Computed values

Formula & Space group & Method & Formation energy [eV per atom] \\
\hline
Ba₃₅ZnO₃₆ & #156 & r2SCAN0 & -2.69 \\